First-principles data

Crystal	Case	Functional	Largest Br-Ta-N angle [degrees]
gaseous Ta(NtBu)Br3⁺	doublet, cation of: tribromo(tert-butylimido)tantalum	ωB97X-D3(BJ)	107